* intermetallic Zr$_{4}$PdAg(101) slab (space group P4/mmm), slab thickness = 12.6 Å: r2SCAN average distance from each atom to its closest neighbor 2.896 Å, extent of the slab's atomic coordinates along the surface normal 11.43 Å, minimum atomic pair distance r$_{min}$ 2.755 Å
* titanium cobalt nickel silicide (Ti$_{2}$CoNi$_{2}$Si$_{4}$) (space group P3m1), (11$\bar{2}$0)-oriented surface, slab thickness = 5.8 Å: r2SCAN near-Fermi-level density of states (DOS, window half-width ≈ 0.2 eV) 0.543 states/eV per atom
* Ga2AlAs3 (space group C2221): mTASK theoretical largest gap near E$_{F}$ 2.215 eV, theoretical energy gap between occupied and unoccupied states 2.215 eV
* intermetallic SrRh$_{2}$Bi$_{2}$(010) slab (space group P2$_{1}$/m), slab thickness = 7.1 Å: r2SCAN surface energy per unit area 0.72 J/m2
* NaIn2GaF6 (space group Fm-3m), neutral Ga-on-Na antisite, 40-atom cell, from the pure elements: HSE06 (remark: doubtful: it includes the strain energy of another functional's geometry) formation energy E$_{f}$ 3.69 eV
* MoNiAu2 (space group P4mm), (110) surface, 7.8 Å film: r2SCAN+rVV10 near-Fermi-level density of states (DOS, window half-width ≈ 0.2 eV) 0.654 states/eV per atom
* Mo$_{3}$Si$_{4}$Ge$_{2}$ (space group C2): MACE-MPA-0 (machine-learned potential) transverse wave speed c$_{T}$ in a polycrystalline solid 4.409 km s⁻¹, Θ$_{D}$ (elastic) 602.9 K
* intermetallic Ir$_{4}$PtAl$_{5}$(110) slab (space group P4/mmm), slab thickness = 6.2 Å: LDA near-Fermi-level density of states (DOS, window half-width ≈ 0.2 eV) 0.574 states/eV per atom
* uranium ruthenium boride (URuB$_{4}$) (space group Cmmm), (010)-oriented surface, slab thickness = 4.7 Å: r2SCAN surface energy per unit area 2.92 J/m2
* lithium uranium nitride (Li$_{2}$UN$_{2}$) (space group P$\bar{3}$m1), (11$\bar{2}$0)-oriented surface, slab thickness = 6.9 Å: LDA work function Φ 2.80 eV
* intermetallic Ba$_{2}$Sr$_{6}$Au(111) slab (space group Fm$\bar{3}$m), slab thickness = 21.1 Å: r2SCAN+SOC (remark: doubtful) near-Fermi-level density of states (DOS, window half-width ≈ 0.2 eV) 1.267 states/eV per atom
* CaFeNiAs2 (space group I-4m2), (100) surface, 6.0 Å film: PBEsol (remark: not the ground state) work function Φ 4.00 eV
* intermetallic La$_{4}$In$_{3}$(10$\bar{1}$0) slab (space group R$\bar{3}$), slab thickness = 8.4 Å: HSE06 theoretical energy gap 0.00 eV
* orthorhombic CuGeO$_{3}$ (space group Pmma), Mn$_\text{Cu}$, 1 out of 6: r2SCAN+rVV10 (remark: not the ground state) cell length a 8.212 Å, lattice parameter b 2.956 Å, lattice parameter c 4.809 Å, average nearest-neighbor distance at the 4-coordinate dopant site 1.894 Å, atomic volume change ΔΩ/Ω$_{0}$ 0.185 %
* potassium palladium nickel hydride (K$_{2}$PdNiH$_{6}$) (space group P$\bar{3}$m1), Ni$_\text{i}^{0}$, 30-site supercell: r2SCAN maximum atomic displacement in the host lattice 0.712 Å
* BaRhTeO$_{6}$(11$\bar{2}$0) slab (space group P312), slab thickness = 7.8 Å: HSE06 theoretical energy gap 0.00 eV